First-principles data

A freestanding sheet of MoSnSe4 was studied in DFT (PBE), where its D(E) averaged from about 0.2 eV below to about 0.2 eV above EF equals 0.557 states/eV per atom.

trigonal TiTaNb2N4 (No. 156) was studied in DFT (r2SCAN), where its D(E) averaged from about 0.2 eV below to about 0.2 eV above EF equals 0.331 states/eV per atom.

Within DFT-LDA, monoclinic ordered Hf0.25Ti0.75Si (No. 6) (-2% (001) biaxial strain) is found to have a D(E) averaged from about 0.2 eV below to about 0.2 eV above EF of 0.310 states/eV per atom.

Within PBE+D3(BJ), hexagonal ZrReS4 (No. 187) is found to have a D(E) averaged from about 0.2 eV below to about 0.2 eV above EF of 0.551 states/eV per atom, a DOS spin polarization near EF of 24.56 % and a largest atomic spin magnetic moment of 0.080 μ_B.

Within rev-vdW-DF2, Hf4CN3 (Cmmm) (-1% biaxial strain in the (001) plane) is found to have a D(E) averaged from about 0.2 eV below to about 0.2 eV above EF of 0.262 states/eV per atom.

TiPS3 (C2/m) was studied in DFT-LDA, where its D(E) averaged from about 0.2 eV below to about 0.2 eV above EF equals 0.582 states/eV per atom.

simple cubic Sn was studied in WC+SOC (remark: doubtful), where its D(E) averaged from about 0.2 eV below to about 0.2 eV above EF equals 0.573 states/eV per atom.

In the lab, Na (Im-3m) shows a shear modulus of 2.53 GPa, a Young's modulus of 6.8 GPa (bcc), a C11 of 7.32 GPa (single crystal, 298 K) and a C12 of 6.25 GPa (single crystal, 298 K). Within DFT (PBE), cubic Na (No. 229) is found to have a D(E) averaged from about 0.2 eV below to about 0.2 eV above EF of 0.464 states/eV per atom, a mean carrier speed at the Fermi energy of 10.61 10⁵ m/s, a Voigt–Reuss–Hill shear modulus of 2.70 GPa, a modulus of elasticity (Hill average) of 7.26 GPa, a C11 of 8.67 GPa and a C12 of 7.31 GPa.

Within DFT (PBE), monoclinic Hf2Nb3C2N3 (No. 12) (+4.5% shear, axes [010] and [100]) is found to have a D(E) averaged from about 0.2 eV below to about 0.2 eV above EF of 0.357 states/eV per atom.

Within DFT-LDA, orthorhombic Ta3VC4 (No. 47) is found to have a D(E) averaged from about 0.2 eV below to about 0.2 eV above EF of 0.381 states/eV per atom.

VNbCO (R3m) was studied in BLYP, where its D(E) averaged from about 0.2 eV below to about 0.2 eV above EF equals 0.460 states/eV per atom and its mean carrier speed at the Fermi energy equals 4.296 10⁵ m/s.

Within DFT (PBEsol), orthorhombic KAlRu2O6 (No. 44) (ε_biax = +1% in the (001) plane, all other strains zero) (remark: doubtful: the average over energy may be far from the value at the Fermi level itself, and can even change the other way) is found to have a D(E) averaged from about 0.2 eV below to about 0.2 eV above EF of 0.657 states/eV per atom.